With DFT-r2SCAN, we obtain for m-phase ZrO$_{2}$ (P21/c) with a cerium content of 6.25% of all cations (Zr$_{30}$Ce$_{2}$O$_{64}$ SQS supercell, one configuration, matched to the polar phase's (001) plane at +3% biaxial strain, own lowest-energy orientation) (remark: not checked against measurements) a pseudocubic lattice parameter, shortest axis of 5.152 Å, an intermediate pseudocubic lattice parameter of 5.251 Å and a length of the longest pseudocubic cell edge of 5.464 Å.